{"compound": "Cs2Ca(SeO3)2", "space_group": "R-3m", "method": "r2SCAN", "hole mass (in the ab plane) [m_e]": 16, "hole mass (along c) [m_e]": 2.1}
{"compound": "ScHfZrCu", "space_group": "P4mm", "method": "r2SCAN", "interband ε2 (3 eV)": 13, "interband ε2 (5 eV)": 8.2}
{"compound": "WRh5Zn4", "space_group": "P4/mmm", "method": "r2SCAN", "remark": "metallic, and in good metals electrons carry most of the heat", "bulk over shear modulus": 2.57, "longitudinal sound speed [km/s]": 5.29, "transverse sound speed [km/s]": 2.68, "mean sound speed [km/s]": 3.00, "Debye temperature [K]": 375, "minimum lattice thermal conductivity [W/(m K)]": 1.0}
{"compound": "Nb14RhSn", "space_group": "Cmmm", "method": "r2SCAN", "reflectance (450 nm) [%]": 54, "reflectance (550 nm) [%]": 61, "reflectance (633 nm) [%]": 64, "reflectance (650 nm) [%]": 65}